r2SCAN+rVV10 with HSE06 band edges gives a Cl_Se center in monoclinic SbSe2 (C2/m) (4i, frac. coords. 0.35 0 0.4, growth conditions minimizing the defect's E_form) (remark: further charges may be stable) a defect formation energy of the +1 charge state for EF at the valence band edge of -0.14 eV and a defect formation energy of the -1 charge state for EF at the valence band edge of 2.20 eV.
DFT (r2SCAN) predicts that the (11-20) facet of hexagonal lanthanum beryllium vanadium sulfide La3BeVS7 (P63) (terminated by La over LaS2) has a surface energy γ of 0.79 J/m^2.